{"compound": "Ga₂O₃ in the amorphous state", "system": "Ga atom (with a share of the trapped electrons; neighbours O at 1.87, 1.88 and 1.91 Å; nearest metal Ga at 2.40 Å; 3.31 Å from the defect) at interstitial H (charge -1; as a hydroxyl; nearest metals Ga at 2.3 Å, Ga at 2.3 Å, Ga at 2.4 Å, Ga at 2.5 Å and Ga at 2.9 Å)", "method": "LAK on r2SCAN geometries", "remark": "such values missed their lab check; a learned potential made the glass; metals trap two of the electrons; includes a lasting rearrangement of the glass", "quadrupole coupling C_Q of ⁷¹Ga [MHz]": -25.8, "field-gradient asymmetry η": 0.34}
{"compound": "Si-site Al at the symmetric tilt grain boundary with (114) boundary plane and [11̄0] tilt axis in C11b MoSi₂", "system": "substituting for Si 3.0 Å from the boundary plane, one solute atom per 0.81 nm²", "method": "DFT-r2SCAN", "remark": "not checked against measurements", "segregation energy from a substitutional site in bulk MoSi2 (negative if bound) [eV]": -0.01}
{"compound": "polar Pca2₁ Hf₀.₅Zr₀.₅O₂ containing Pr on 6.25% of cation sites together with compensating O-site vacancies on 1.56% of O sites", "system": "stress-free, one quasi-random Hf15Zr15Pr2O63 cell, uniform polarization reversal with the polar and spacer layers swapping roles", "method": "r2SCAN+rVV10", "mean travel of the anions relative to the cations [Å]": 0.524, "effective charge of an anion over its travel [e]": -1.95}
{"compound": "ordered Hf₀.₅Zr₀.₅O₂", "space_group": "#2", "system": "argon in an interstitial position, an ordered alloy", "method": "DD-RSH-CAM", "remark": "the carriers may be the host's own; a lower state may be missing; this method missed its lab check", "transition level above valence band (+2/0) [eV]": 2.41, "transition level below conduction band (+2/0) [eV]": 4.12}
{"compound": "amorphous Ga-Zn-O with Ga:Zn = 1:5", "system": "Zn atom (bonded to 4 O at 1.89 to 1.99 Å), defect-free, quenched sample 6", "method": "HSE06 on r2SCAN geometries", "remark": "such values missed their lab check; a learned potential made the glass", "quadrupole coupling C_Q of ⁶⁷Zn [MHz]": 17.8}
{"compound": "Si substituting for Hf at the (011) twin boundary in monoclinic HfO2", "system": "substituting on the most compressed Hf site, charge 0, one solute atom per 1.13 nm²", "method": "DFT-r2SCAN", "remark": "not checked against measurements", "segregation energy from a substitutional site in bulk HfO2 (negative if bound) [eV]": -0.49}
{"compound": "α-quartz silicon dioxide", "space_group": "#154", "system": "zirconium-for-silicon substitution paired with a carbon-for-silicon substitution, in its lowest form at each charge", "method": "DFT-HSE06", "remark": "not checked against measurements", "relaxation volume (charge 0) [Å³]": -6.8, "slope of the formation energy with tensile biaxial strain in the (001) plane (charge 0) [meV/%]": 17, "slope of the formation energy with tensile strain under uniaxial stress along [100] (charge 0, minimum over orientations) [meV/%]": -38, "slope of the formation energy with tensile strain under uniaxial stress along [100] (charge 0, maximum over orientations) [meV/%]": 81}
{"compound": "N_O near the a-Al₂O₃/a-InGaZnO₄ interface", "system": "5.2 Å into the amorphous Al2O3 from interface 2, at a site bonded to 3 Al", "method": "HISS", "remark": "one site in one model; includes a wider rearrangement of the stack; not converged with the cell's size; an unsure charge correction; the same calculation in HSE06 missed its lab check", "effective correlation energy U (charge +2) [eV]": 0.56}